Calculated properties

* La<sub>2</sub>Co<sub>3</sub>Sn in R-3m, rhombohedral: r2SCAN La-site μ<sub>spin</sub> magnitude (incl. SOC) 0.25 Bohr magnetons, Co-site μ<sub>spin</sub> magnitude (incl. SOC) 1.76 Bohr magnetons, net spin magnetic moment including spin–orbit interaction 3.74 μB per formula unit
* Ti3Ir4In in P4/mmm: r2SCAN Fermi-level DOS including spin-orbit effects 0.46 per eV per atom
* RbLu(SO<sub>4</sub>)<sub>2</sub> in P2/c, monoclinic: r2SCAN shear modulus 24.7 GPa, elastic modulus (E) 60.6 GPa, Poisson's ratio ν 0.23, mass density 4.45 g/cm³, bulk modulus B 34.0 GPa, universal anisotropic index 0.86
* GeIrSe4 in C2/m: r2SCAN+rVV10 D(E<sub>F</sub>) 0.78 per eV per atom
* HgGeF<sub>6</sub> in R-3, rhombohedral: r2SCAN energy above the convex hull 0.0 meV atom⁻¹, cohesive energy per atom 3.48 eV atom⁻¹, mass density 6.00 g/cm³, heat of formation with spin-orbit effects included -2.268 eV atom⁻¹
* LaFe<sub>2</sub>PN in Cmcm, orthorhombic: r2SCAN shear modulus 79.0 GPa, elastic modulus (E) 198 GPa, Poisson's ratio ν 0.25, mass density 6.77 g/cm³, bulk modulus B 130 GPa, universal anisotropic index 0.33
* Fr2In3 in I4/mmm: r2SCAN spectral reflectance R(λ) at 450 nm 52 %, spectral reflectance R(λ) at 550 nm 57 %, spectral reflectance R(λ) at 633 nm 55 %, spectral reflectance R(λ) at 650 nm 54 %
* HfPdAgZn in F-43m, cubic: r2SCAN unscreened intraband plasma energy 4.94 eV, energy of the lowest plasmon mode 12.65 eV, plasmonic quality factor −ε<sub>1</sub>/ε<sub>2</sub> at 633 nm 0.66, solar-weighted absorptance of an optically thick sample 40 %, light transmittance τ<sub>v</sub> of a 10 nm layer 50 %, absorptive part ε<sub>2</sub> of the interband dielectric function averaged from 800 to 2500 nm 39
* Cs3NaPu2Br9 in P-3m1: r2SCAN+U D(E<sub>F</sub>) 0.44 per eV per atom
* YIn<sub>2</sub>GaBr<sub>6</sub> in R3, rhombohedral: r2SCAN+rVV10 Y 4d electron count per atom (filled states) 1.7, In 5s electron count per atom (filled states) 2.0, mean energy of the filled indium 5s states measured from the valence band edge -2.31 eV, In 5p electron count per atom (filled states) 0.8, Ga 4s electron count per atom (filled states) 1.9, mean energy of the filled gallium 4s states measured from the valence band edge -3.03 eV
* SrPd<sub>4</sub>Al<sub>6</sub> in P-6m2, hexagonal: r2SCAN L* (CIELAB colour) 85, redness (a*) -1, CIELAB b* (+ yellow, − blue) 11, CIELAB chroma C* 11
* CsYPuI<sub>6</sub> in P312, trigonal: r2SCAN+rVV10 in-plane (ab) electron effective mass 5.7 mₑ, effective mass of electrons along the crystallographic c axis 6.9 mₑ